Computed values

orthorhombic BaAgO₂ in No. 63 by DFT (r2SCAN) => cell volume per atom 18.0 Å³ per atom